Calculated properties

Formula, Symmetry, Case, Theory, Remark, WF [eV]
MgLaPdSi₂, "I4̄m2, No. 119", "(100) surface, 6.3 Å thin film", optB88-vdW, -, 4.0
Ca₂LaRh, "Cmcm, No. 63", "(110) surface, 3.7 Å thin film", GGA-PBEsol, -, 2.6
CaPtAl, -, "slab model of the (101̄0) surface, ca. 12 Å thick, in the ordered crystal's own setting", DFT-LDA, -, 2.3
MoPt6Ni5, -, "(001) film, about 11 Å thick ({110} on the underlying tetragonal axes), with Fe for the outermost Ni", r²SCAN, doubtful, 5.0
Ru₂Ni, "Cmcm, No. 63", "(001) surface, 10.5 Å thin film", r²SCAN, -, 5.1
Au₄AgSn, -, "slab model of the (010) surface, approximately 13 Å thick, indexed in the ordered unit cell, with Pd on the outermost Au sites", HSE, -, 4.4
GeSbTe₃, -, "sulfur substitutional on tellurium (next to 1 Ge and 2 Sb) in a sheet, dopant: S, 16.7%", DFT-LDA, doubtful, 5.4
UCoGe, Pnma, "(010) surface, 6.5 Å film", GGA-PBEsol, -, 3.7
Y3Ag3Si2Ge, P-62m, "(10-10) surface, 6.0 Å film", HSE, -, 3.0
Mo₃VSe₇Te, "Cm, No. 8", "2D form, 2-layer-thick film", rVV10, doubtful, 5.6
Sc₅Sb₄S, "I4/mmm, No. 139", "(110) surface, 5.7 Å thin film", r²SCAN+SOC, -, 4.0
rock-salt CrN, "Fm3̄m, No. 225", "(001) surface, 18.2 Å thin film", GGA-PBEsol, not the ground state; doubtful: the cell isn't fully relaxed, 4.1
Co₄AgAl₅, "P4/mmm, No. 123", "(110) surface, 6.0 Å thin film", r²SCAN+rVV10, -, 4.8
Mn₂Ge, -, "slab model of the (101̄0) surface, ~14 Å thick", HSEsol, doubtful, 4.2
Sc₂HfNiCu₂Al₃, "Amm2, No. 38", "(010) surface, 17.9 Å thin film", r²SCAN, -, 3.6
SrCuSn₂, -, "slab model of the (001) surface, ca. 9 Å thick, outermost tin exchanged for lead", GGA-PBEsol, -, 3.9
Cr2AlC, R3m, "(11-20) surface, 8.4 Å film", DFT-LDA, -, 4.0
Sr₂CaIr, "Pnma, No. 62", "(010) surface, 9.7 Å thin film", optB88-vdW, "doubtful: the k-mesh, or the interpolation on it, may be too coarse", 2.5
NiCu₃, "Pmmn, No. 59", "(001) surface, 17.2 Å thin film", BEEF-vdW, -, 4.9
CsBiN, "C2/m, No. 12", "(110) surface, 9.2 Å thin film", DFT-LDA, -, 2.3
Ta5Pd, P4/mmm, "(101) surface, 12.4 Å film", HISS+SOC, -, 3.7
Nb₆Ni₇, -, "slab model of the (101̄1) surface, ca. 8 Å thick, outermost niobium exchanged for titanium", BEEF-vdW, -, 4.3
V₃Cu₂, "I4/mmm, No. 139", "(001) surface, 13.7 Å thin film", GAM, -, 4.4
Mg₂PdSn₂, "I4₁/amd, No. 141", "(001) surface, 9.8 Å thin film", GGA-PBEsol, -, 4.0